Computed values

With r2SCAN+rVV10, we obtain for a neutral O-site vacancy in Al1 Bi1 O3 (space group Pcca) a change of the net moment by a vacancy of 0.00 μB.
With r2SCAN, we obtain for a neutral Zn-site vacancy in Au2 La1 Zn4 (space group P42/mnm) a change of the net moment by a vacancy of 0.00 μB.
Calculations on a neutral O-site vacancy in Ba2 Ca1 O6 Pd3 (space group Fmmm) with r2SCAN yield a change of the net moment by a vacancy of 0.00 μB.
With r2SCAN, we obtain for a neutral S-site vacancy in Ag1 Pt1 S2 Sb1 (space group Cmc21) a change of the net moment by a vacancy of 0.00 μB.
With r2SCAN, we obtain for a neutral C-site vacancy in C4 Er1 Ta3 (space group Cmmm) (remark: 4f moments left out) a change of the net moment by a vacancy of 0.00 μB.
With r2SCAN, we obtain for a neutral Ga vacancy in SrMg2Ga2N4 (space group Cm) a change of the net moment by a vacancy of 1 μB.
Calculations on a neutral Au vacancy in SrAu3In3 (space group Pmmn) with r2SCAN yield a change of the net moment by a vacancy of 0.00 μB.
With r2SCAN, we obtain for a neutral O-site vacancy in Bi1 Ir1 O4 (space group C2/c) a change of the net moment by a vacancy of 2.58 μB.